Computed values

Formula	Space group	Functional	Result
Rb2NaNbTe4	I-42m	r2SCAN+rVV10 shifted to the HSE06 gap	RI at 589 nm (polarization ⊥ c) 3.09; RI at 589 nm (along c) 3.15
K$_3$Na$_2$F$_6$	C2/m	r²SCAN	average volume per atom 17 Å^3/atom